| Compound | System | Method | KE(defect S)/KE(mode) | Fractional contribution to the mode kinetic energy from a Ca neighbour 2.52 Å away from the S of the defect | Squared amplitude of the normalised mass-weighted eigenvector on a Ga atom 2.22 Å from the defect S, larger of 2 such values | Kinetic energy fraction of the mode localized on the smaller contributor of the 2 Ga neighbors at 2.22 Å from the defect S |
|---|---|---|---|---|---|---|
| GaN | defect pair of a Ca dopant on a Ga site and a S dopant on a N site, charge 0, C3v symmetry, local vibrational mode: the highest of 2, 2-fold degenerate, in a phonon gap | r2SCAN meta-GGA | 0.69 | 0.12 | 0.08 | 0.08 |